Computed values

Q: What does hybrid DFT (HSE06) give for ordered TiPdZnIn0.5Al0.5 in P-4m2?
A: The formation energy from the elements is -0.50 eV atom⁻¹.